We ran GGA-PBEsol on a (11-20)-oriented Ga3AsSb2 surface (P3m1, No. 156) (6.3 Å slab) and found that its surface energy is 0.59 J/m^2. We ran GGA-PBEsol on a (010)-oriented WMo2C3 surface (Cm, No. 8) (4.3 Å slab) and found that its surface energy is 3.93 J/m^2. We ran rev-vdW-DF2 on the (11-20) surface of θ-TaN (P-6m2) (8.9 Å film) (remark: doubtful: it includes the strain energy of another functional's geometry) and found that its surface energy is 3.50 J/m^2. We ran MACE-MPA-0 (machine-learned potential) on a (100)-oriented PdNiGeSi surface (Pmn21, No. 31) (10.0 Å slab) and found that its surface energy is 1.31 J/m^2. When the (100) surface of marcasite-type RuAs2 (Pnnm) (10.9 Å film) is calculated with GGA-PBE (remark: doubtful: it includes the strain energy of another functional's geometry), the surface energy is 1.97 J/m^2. When a (11-20)-oriented RhCo surface (R-3m, No. 166) (6.5 Å slab) is calculated with GGA-PBEsol, the surface energy is 2.63 J/m^2. We ran PW91 on a (0001)-oriented Au2Cu surface (P-3m1, No. 164) (6.6 Å slab) and found that its surface energy is 0.86 J/m^2. We ran MS2 on a (11-20)-oriented Cd2HgS2Se surface (P3m1, No. 156) (4.3 Å slab) (remark: doubtful: it includes the strain energy of another functional's geometry) and found that its surface energy is 0.26 J/m^2. When the (101) surface plane of ditantalum silicide (Ta2Si) (I4/mcm, No. 140) (3.9 Å slab) is calculated with GGA-PBE, the surface energy is 2.43 J/m^2. When a (110)-oriented B1 indium nitride surface (6.6 Å slab) is calculated with r²SCAN, the surface energy is 1.75 J/m^2. We ran GGA-PBEsol on the (010) surface of Ni2GeSi (Pmc21) (5.6 Å film) and found that its surface energy is 2.19 J/m^2. We ran GGA-PBE on a (10-10)-oriented ScInGa2O6 surface (P-3m1, No. 164) (5.7 Å slab) (remark: doubtful: it includes the strain energy of another functional's geometry) and found that its surface energy is 0.82 J/m^2. When the (11-20) surface of AuInTe2 (P3m1) (4.5 Å film) is calculated with DFT-LDA (remark: doubtful: it includes the strain energy of another functional's geometry), the surface energy is 0.26 J/m^2. We ran RPBE on the (100) surface plane of hafnium oxide (HfO2) (P42/nmc, No. 137) (7.1 Å slab) (remark: doubtful: it includes the strain energy of another functional's geometry) and found that its surface energy is 0.72 J/m^2. We ran GGA-PBE on a (11-20)-oriented Pb2CGe surface (R3m, No. 160) (4.1 Å slab) and found that its surface energy is 0.36 J/m^2. When a (101)-oriented ThCr2Si2-type BaRu2As2 surface (11.9 Å slab) is calculated with GGA-PBE, the surface energy is 1.19 J/m^2. We ran r2SCAN+D4 on the (11-20) surface plane of aluminum nitride (AlN) (7.8 Å slab) and found that its surface energy is 2.73 J/m^2. We ran MACE-MPA-0 (machine-learned potential) on a (001)-oriented K2SnTe3 surface (Cmce, No. 64) (13.3 Å slab) and found that its surface energy is 0.13 J/m^2. When the (010) surface plane of zirconium diphosphide (ZrP2) (Pnma, No. 62) (7.0 Å slab) is calculated with BLYP (remark: doubtful: it includes the strain energy of another functional's geometry), the surface energy is 0.95 J/m^2. When a (110)-oriented BeNi surface (Pm-3m, No. 221) (11.0 Å slab) is calculated with GGA-PBEsol, the surface energy is 2.59 J/m^2. We ran GGA-PBE on a (010)-oriented CoNiAl5 surface (Cm, No. 8) (7.0 Å slab) (remark: doubtful: it includes the strain energy of another functional's geometry) and found that its surface energy is 1.25 J/m^2. When a (110)-oriented ordered MgS0.5Se0.5 surface (P4/mmm, No. 123) (8.0 Å slab) is calculated with DFT-LDA (remark: doubtful: it includes the strain energy of another functional's geometry), the surface energy is 0.59 J/m^2. We ran GGA-PBEsol on the (11-20) surface of PbCdTe2 (R-3m) (6.6 Å film) and found that its surface energy is 0.44 J/m^2. When the (100) surface of Au3In (Pmmn) (7.0 Å film) is calculated with GGA-PBEsol (remark: doubtful: it includes the strain energy of another functional's geometry), the surface energy is 1.03 J/m^2. We ran MACE-MPA-0 (machine-learned potential) on the (10-10) surface of MgYTl (P-62m) (6.5 Å film) and found that its surface energy is 1.00 J/m^2. We ran GGA-PBEsol on a (110)-oriented K4PtNiH4 surface (P4/mmm, No. 123) (11.4 Å slab) and found that its surface energy is 0.23 J/m^2. When a (100)-oriented ordered Sn0.5Si0.5O2 surface (P-421m, No. 113) (6.8 Å slab) is calculated with LAK (remark: doubtful: it includes the strain energy of another functional's geometry), the surface energy is 1.04 J/m^2. When a (100)-oriented ordered Hf0.5Zr0.5O2 surface (P21, No. 4) (15.3 Å slab) is calculated with GGA-PBE, the surface energy is 1.50 J/m^2. When a (110)-oriented RuZnB4 surface (Pmm2, No. 25) (7.3 Å slab) is calculated with GGA-PBE, the surface energy is 0.86 J/m^2. When a (11-20)-oriented GaAlNAs surface (P3m1, No. 156) (5.4 Å slab) is calculated with GGA-PBE (remark: doubtful: it includes the strain energy of another functional's geometry), the surface energy is 0.34 J/m^2. When a (001)-oriented MnFe6 surface (C2/m, No. 12) (5.6 Å slab) is calculated with SevenNet-l3i5 (machine-learned potential), the surface energy is 2.28 J/m^2. When the (001) surface plane of magnesium tantalate (MgTa2O6) (P42/mnm, No. 136) (18.4 Å slab) is calculated with GGA-PBE (remark: doubtful: it includes the strain energy of another functional's geometry), the surface energy is 2.02 J/m^2.